First-principles data

When gray As (R-3m) (at 2 GPa, started as R-3m) is calculated with PBE+D3(BJ), the enthalpy relative to the Cmce structure is -55.60 meV/atom.